DFT results

Compound & Symmetry & System & Functional & Result \\
\hline
S₂Se₂TiZr & - & 2D form, uniaxial strain of +2% parallel to the shortest primitive vector & PET-OMat-S (machine-learned potential) & energy difference ΔE with respect to the unstrained lattice 2.878 meV atom⁻¹; in-plane uniaxial stress (+ tensile, − compressive) 1.208 N/m \\
AgCu3As4S4 & Pm & -2% biaxial strain in the (001) plane & PET-OMat-S (machine-learned potential) & energy difference ΔE with respect to the unstrained lattice 5.315 meV atom⁻¹; average of the two in-plane principal stresses (tension taken as positive) -2.095 GPa \\
Ba₂CaO₁₂SrTi₄ & I4/mmm, no. 139 & under biaxial strain of -2% in the (110) plane & PET-OMat-S (machine-learned potential) & energy difference ΔE with respect to the unstrained lattice 10.41 meV atom⁻¹; average of the two in-plane principal stresses (tension taken as positive) -6.894 GPa \\
cubic strontium titanate & Pm3̄m, no. 221 & under biaxial strain of -1.2% in the (110) plane & rigid-ion Morse (force field) & energy difference ΔE with respect to the unstrained lattice 3.953 meV atom⁻¹; average of the two in-plane principal stresses (tension taken as positive) -4.452 GPa \\
Y2C3 & I-43d & +0.75% biaxial strain in the (001) plane & SevenNet-0 (machine-learned potential) & energy difference ΔE with respect to the unstrained lattice 1.100 meV atom⁻¹; average of the two in-plane principal stresses (tension taken as positive) 1.655 GPa \\
beta-tin nitride & P6₃/m, no. 176 & -3% biaxial (0001) strain at constant perpendicular cell length & revPBE+D3(BJ) & energy difference ΔE with respect to the unstrained lattice 23.59 meV atom⁻¹; average of the two in-plane principal stresses (tension taken as positive) -7.964 GPa \\
MgS & P63mc & -1.5% biaxial strain in the (0001) plane & PET-MAD-S 1.6 (machine-learned potential) & energy difference ΔE with respect to the unstrained lattice 3.443 meV atom⁻¹; average of the two in-plane principal stresses (tension taken as positive) -1.641 GPa \\
tetragonal LaOCl & P4/nmm & +3% biaxial strain in the (001) plane & GGA-PBEsol & energy difference ΔE with respect to the unstrained lattice 12.48 meV atom⁻¹; average of the two in-plane principal stresses (tension taken as positive) 3.419 GPa \\